GaY6As2Se3 (space group C2/m), neutral interstitial Ga, pure-element reservoirs, 36-atom supercell by HSE06 (remark: doubtful: it includes the strain energy of another functional's geometry) => defect formation enthalpy ΔH_f 1.95 eV
Co6IrTa (space group P4/mmm), neutral Ta on the Ir site, pure-element reservoirs, 32-atom supercell by PET-OMat-S (machine-learned potential) => defect formation enthalpy ΔH_f -1.30 eV
Pt2Ca2Ge (space group Fdd2), neutral vacant Pt site, pure-element reservoirs, 30-atom supercell by PBEsol => defect formation enthalpy ΔH_f 2.05 eV
Ni4Zr3Ge2Si2 (space group C2/m), neutral Ni on the Ge site, pure-element reservoirs, 33-atom supercell by HSE06 (remark: doubtful: it includes the strain energy of another functional's geometry) => defect formation enthalpy ΔH_f 1.87 eV
ordered Cs2Rb0.5K0.5Sb (space group P-6m2), neutral K on the Rb site, pure-element reservoirs, 32-atom supercell by MACE-MPA-0 (machine-learned potential) => defect formation enthalpy ΔH_f -0.08 eV
Pb3CdSn2Te6 (space group Pm), neutral O interstitial, 24-atom cell, from the pure elements by r2SCAN => defect formation enthalpy ΔH_f -0.27 eV
ordered Hg0.125Zn0.875Se0.125Te0.875 (space group Pm), neutral Hg on the Zn site (site 2 of 7), pure-element reservoirs, 32-atom supercell by PBEsol => defect formation enthalpy ΔH_f 0.68 eV
Cu2YLaO2Te2 (space group P4mm), neutral Cu on the Y site, pure-element reservoirs, 32-atom supercell by r2SCAN => defect formation enthalpy ΔH_f 7.00 eV
Zn6MgSe5Te2 (space group R3m), neutral vacant Se site (site 4 of 5), pure-element reservoirs, 42-atom supercell by HSE06 => defect formation enthalpy ΔH_f 3.74 eV
Ti6PtIn (space group Pm-3), neutral C interstitial, 32-atom cell, from the pure elements by r2SCAN => defect formation enthalpy ΔH_f 0.59 eV
Al4Zn3Sr2Si (space group P-4m2), neutral interstitial Zn, pure-element reservoirs, 30-atom supercell by AM05 (remark: doubtful: it includes the strain energy of another functional's geometry) => defect formation enthalpy ΔH_f 2.08 eV
Pd3Ca2Sb4 (space group I4/mmm), neutral vacant Pd site (site 2 of 3), pure-element reservoirs, 36-atom supercell by PBEsol => defect formation enthalpy ΔH_f 1.16 eV
MnBaP2O7 (space group P-1), neutral P on the Mn site, pure-element reservoirs, 44-atom supercell by r2SCAN => defect formation enthalpy ΔH_f 4.56 eV
AlCu2Ta (space group P4/mmm), neutral Al on the Cu site, pure-element reservoirs, 32-atom supercell by PET-OMat-S (machine-learned potential) => defect formation enthalpy ΔH_f 0.19 eV
CuAu5Mn (space group P4/mmm), neutral vacant Cu site, pure-element reservoirs, 28-atom supercell by MACE-MPA-0 (machine-learned potential) => defect formation enthalpy ΔH_f 0.49 eV
ordered NbW0.5Mo0.5 (space group P4/mmm), neutral vacant Mo site, pure-element reservoirs, 32-atom supercell by r2SCAN+SOC (remark: doubtful: it includes the strain energy of another functional's geometry) => defect formation enthalpy ΔH_f 3.12 eV